Simulation summary

Calculations on Ba4BiAsSb2O12 in I4/mmm with PET-MAD-S 1.6 (machine-learned potential) yield a V/N of 14.9 A^3/atom.
Calculations on WGeSi in I4mm, #107 with PET-OMAD-S (machine-learned potential) (remark: without LO-TO splitting) yield an ω$_{max}$(Γ) of 355 cm^-1.
Calculations on ordered VSSe$_{0.5}$Te$_{0.5}$ in P3m1, #156 (on the lattice of Mo2S2SeTe) with PBE+D3(BJ) yield a total magnetic moment per atom of 0.29 μ_B/atom.
Calculations on ordered MoSe$_{0.5}$Te$_{1.5}$ in P3m1, #156 (+1% uniaxial strain along [11-20]) with PBE+D3(BJ) yield an a-axis lattice constant of 3.444 Å, a lattice constant c of 13.43 Å, a D$_{calc}$ of 7.823 g/cm^3, a mean nearest-neighbour (NN) spacing of 2.654 Å, a minimum distance from Te to its nearest neighbors of 2.703 Å and a longest center-to-vertex distance in the Te coordination polyhedron of 2.722 Å.
Calculations on xenotime-type scandium(III) phosphate (+1% biaxial strain in the (001) plane, other dimensions held) with PBEsol (remark: without LO-TO splitting) yield an ω$_{max}$(Γ) of 1040 cm^-1.
Calculations on Sn2Ge2SeSTe2 in Pm (+3% biaxial strain in the (001) plane) with LDA yield a mean biaxial stress (tension positive) of 1.556 GPa.
Calculations on Mg3Zn2O5 in R-3m with MACE-MPA-0 (machine-learned potential) yield a bulk modulus B$_{0}$ of 159 GPa.
With MEAM (force field), we obtain for hcp copper in P6$_{3}$/mmc, #194 (+3% biaxial strain in the (11-20) plane) (remark: without LO-TO splitting) an ω$_{max}$(Γ) of 184 cm^-1.
With PW91, we obtain for Cu2FeSnSe4 in Fmm2 a total magnetic moment per atom of 0.00 μ_B/atom.
With PET-MAD-S 1.6 (machine-learned potential), we obtain for NbMoN2 in P-3m1 (+2% biaxial strain in the (0001) plane, other dimensions held) a total energy per atom referenced to zero strain of 16.52 meV/atom and a mean biaxial stress (tension positive) of 12.35 GPa.
With PBEsol, we obtain for NaAgCl$_{2}$ in P4/mmm, #123 an a-axis lattice constant of 3.893 Å, a lattice constant c of 5.489 Å, a D$_{calc}$ of 4.027 g/cm^3 and a mean nearest-neighbour (NN) spacing of 2.745 Å.
With HSE06, we obtain for a two-dimensional (2D) nanosheet of GeBiSbTe4 (+3% uniaxial strain along a shortest lattice vector) (remark: doubtful) an E$_{vac}$ − E$_{CBM}$ of 4.44 eV.
Calculations on ThMn12-type LuTiFe$_{11}$ in Imm2, #44 with PBE yield a V/N of 12.8 A^3/atom.
With PBEsol, we obtain for ordered GaP$_{0.5}$As$_{0.5}$ in Cm, #8 (+1.5% uniaxial strain along [100]) a longest center-to-vertex distance in the P coordination polyhedron of 2.400 Å and an average lateral strain of -0.353 %.
With PET-OMAD-S (machine-learned potential), we obtain for CoNi3Si8 in Pmmm (+2% biaxial strain in the (001) plane, other dimensions held) a total energy per atom referenced to zero strain of 11.20 meV/atom and a mean biaxial stress (tension positive) of 6.629 GPa.
With PBE, we obtain for ordered Ta$_{0.5}$Nb$_{0.5}$P in Imm2, #44 an a-axis lattice constant of 3.331 Å, a b-axis lattice constant of 3.346 Å, a lattice constant c of 11.43 Å, a D$_{calc}$ of 8.752 g/cm^3 and a mean nearest-neighbour (NN) spacing of 2.537 Å.